DFT results

## Rb3K3NiO4 (P6_3mc, no. 186)
PBE+U results
volume: 20.8 Å3/atom

## HgZnSSe (R3m, no. 160)
SevenNet-l3i5+D3(BJ) (machine-learned potential) results
volume: 24.1 Å3/atom